Task: estimate the GGA-PBEsol result for Y$_{3}$LuO$_{6}$ (R3) (biaxial ε$_{∥}$ = +3.6%, (0001) plane).
Answer: hole mass (harmonic mean over directions) 1.187 m_e

Q: What does GGA-PBEsol give for ThCu$_{2}$Sn$_{2}$ (P4/nmm) (biaxial ε$_{∥}$ = +1%, (001) plane) (remark: doubtful)?
A: The density of states within about 0.2 eV of the Fermi level is 0.342 states/eV per atom.

Task: estimate the LDA result for a 2D form of GeBiSbSe$_{4}$ (strained -1.2% along both in-plane axes) (remark: doubtful).
Answer: ionization energy 5.65 eV

Task: estimate the GGA-PBEsol result for GeSi$_{3}$O$_{8}$ (P$\bar{4}$) (biaxial ε$_{∥}$ = +2.4%, (001) plane) (remark: doubtful).
Answer: hole mass (harmonic mean over directions) 4.118 m_e

Task: estimate the PBE+D3(BJ) result for W$_{2}$Mo$_{2}$S$_{3}$Te$_{5}$ (Pm).
Answer: hole mass (harmonic mean over directions) 2.251 m_e

Q: What does LDA give for a 2D form of FeBr$_{2}$ (strained +1% along both in-plane axes) (remark: without LO-TO splitting)?
A: The highest zone-center phonon is 244 cm⁻¹.

Q: What does PET-OMat-S (machine-learned potential) give for Al$_{2}$O$_{3}$ (R$\bar{3}$) (sheared by +1.5% between the [1$\bar{1}$00] and [0001] axes)?
A: The energy relative to the unstrained cell is 0.609 meV/atom and the shear stress is 1.379 GPa.

Task: estimate the LDA result for Nb$_{2}$FePt$_{3}$ (R$\bar{3}$m) (remark: not the ground state).
Answer: density of states within about 0.2 eV of the Fermi level 1.348 states/eV per atom, spin polarisation near the Fermi level -17.60 % and largest spin moment on one atom 2.048 μB

Task: estimate the SevenNet-l3i5 (machine-learned potential) result for YPtGa$_{3}$ (I$\bar{4}$m2).
Answer: volume 18.7 Å³ per atom

Q: What does GGA-PBE give for In5Ga3Se8 (C2) (remark: doubtful: it includes the strain energy of another functional's geometry)?
A: The formation energy is -0.43 eV per atom.

Q: What does MACE-MPA-0 (machine-learned potential) give for Nb$_{3}$TiO$_{8}$ (P2/m)?
A: The formation energy is -2.74 eV per atom.

Q: What does HSE06+D3(BJ) give for Ga2AsBi (P-4m2) (on the lattice of Ga2AsSb)?
A: The theoretical band gap is 0.00 eV.